{"compound": "AgAl2Cu4Ni", "space_group": "R3m", "method": "SevenNet-0 (machine-learned potential)", "volume [Å³/atom]": 13.0}
{"compound": "GeHfTe (100)", "space_group": "P4/nmm", "system": "t_film = 3.8 Å", "method": "r2SCAN", "density of states within about 0.2 eV of the Fermi level [states/eV per atom]": 0.651}
{"compound": "InP (001)", "space_group": "P42/mnm", "system": "t_film = 18.7 Å", "method": "HSE06", "surface energy [J/m2]": 0.66, "observed": "InP (F-43m): surface energy = 0.86 J/m² ((110) face, fracture surface energy)"}
{"compound": "BaGe2NiSn", "space_group": "I4mm", "method": "SevenNet-0 (machine-learned potential)", "elastic constant C44 [GPa]": 16.97, "Poisson's ratio (Hill average)": 0.369, "longitudinal speed of sound in a polycrystal [km/s]": 3.508, "transverse speed of sound in a polycrystal [km/s]": 1.597, "elastic Debye temperature [K]": 189.8}
{"compound": "Hf3ZrCN3", "space_group": "Pm-3m", "system": "O substituting for N, 1 in 12", "method": "r2SCAN", "substitution energy [eV]": -1.27}
{"compound": "Cl2Cs (010)", "space_group": "C2/m", "system": "t_film = 9.4 Å", "method": "PBEsol", "mean distance to the nearest neighbour [Å]": 2.696, "distance between the film's outermost nuclei [Å]": 7.263, "shortest distance between two atoms [Å]": 2.144}
{"compound": "AlGa2N3Zr6", "space_group": "C2/m", "method": "HSE06", "bulk modulus [GPa]": 152}
{"compound": "U2Ir2In", "space_group": "P4/mbm", "system": "(100) surface, 11.4 Å film", "method": "PBEsol", "work function [eV]": 3.23}
{"compound": "InNi2PdSb", "space_group": "P3m1", "method": "PBEsol", "density of states within about 0.4 eV of the Fermi level [states/eV per atom]": 0.521}
{"compound": "KMgSiTe4Tl", "space_group": "I222", "system": "selenium incorporated on the tellurium sublattice (Se_{Te}), 1/16 substitution", "method": "HSE06", "calculated widest gap near the Fermi level [eV]": 2.369, "calculated gap between filled and empty levels [eV]": 2.369}
{"compound": "infinite-layer CuO2Sr", "space_group": "P4/mmm", "system": "erbium incorporated on the strontium sublattice (Er_{Sr}), 1/8 substitution", "method": "r2SCAN", "density of states within about 0.4 eV of the Fermi level [states/eV per atom]": 0.156, "spin polarisation near the Fermi level [%]": -1.47, "net spin moment of the cell [μB]": 2.991, "largest spin moment on one atom [μB]": 2.941}
{"compound": "Ni4Rh (100)", "space_group": "I4/m", "system": "t_film = 8.4 Å", "method": "HSE06", "remark": "doubtful: the cells may be in different spin or electronic states, so their differences needn't come from the stated change", "work function [eV]": 4.45}
{"compound": "BK2LiO3", "space_group": "C2", "system": "neutral hydrogen in an interstitial position (H_{i}), 28-atom simulation cell", "method": "DSH", "calculated widest gap near the Fermi level [eV]": 4.423, "calculated gap between filled and empty levels [eV]": 2.995, "net spin moment of the cell [μB]": 1, "largest spin moment on one atom [μB]": 0.157}
{"compound": "Be4Fe3RuSi4", "space_group": "Imm2", "method": "r2SCAN", "energy of mixing from BeRuSi and BeFeSi in the I4mm structure [meV/atom]": 21.77}
{"compound": "Mo2STe3", "space_group": "Pmn21", "system": "sheet, 2 layers", "method": "mTASK", "electron effective mass [m_e]": 0.54}
{"compound": "AgGa2In", "space_group": "P4/mmm", "system": "neutral silver antisite on the indium site (Ag_{In}), 32-atom simulation cell", "method": "LDA", "density of states within about 0.4 eV of the Fermi level [states/eV per atom]": 0.379}
{"compound": "AlFe2Mn", "space_group": "I4/mmm", "system": "magnesium incorporated on the manganese sublattice (Mg_{Mn}), 1/8 substitution", "method": "N12", "remark": "doubtful: the moment doesn't fit the electron count, so bands are partly filled on this k-mesh", "net spin moment of the cell [μB]": 1.161, "largest spin moment on one atom [μB]": 2.054}
{"compound": "Cd2MgSe3 (10-10)", "space_group": "P-3m1", "system": "t_film = 6.8 Å", "method": "r2SCAN", "ionization potential [eV]": 4.87}
{"compound": "CuScY (100)", "space_group": "P4/nmm", "system": "t_film = 11.1 Å", "method": "r2SCAN", "mean distance to the nearest neighbour [Å]": 2.639, "distance between the film's outermost nuclei [Å]": 9.072, "shortest distance between two atoms [Å]": 2.490}
{"compound": "Fe8Ga", "space_group": "I4/mmm", "method": "r2SCAN", "magnetic moment [μB/atom]": 2.32}
{"compound": "CaO8SrU2", "space_group": "P2/m", "system": "neutral oxygen vacancy defect (Vac_{O}) (site 3 of 4), 24-atom simulation cell", "method": "PBEsol", "remark": "doubtful", "largest spin moment on one atom [μB]": 0.821}
{"compound": "AlPtRuZn", "space_group": "F-43m", "system": "neutral zinc antisite on the ruthenium site (Zn_{Ru}), 32-atom simulation cell", "method": "LDA", "density of states within about 0.4 eV of the Fermi level [states/eV per atom]": 0.265}
{"compound": "Br4CdGe", "space_group": "C2/m", "system": "atomically thin sheet, number of layers: 2", "method": "HSE06", "calculated smallest direct gap [eV]": 3.782}
{"compound": "BiCaI6K", "space_group": "P312", "method": "PBEsol", "volume [Å³/atom]": 45.0}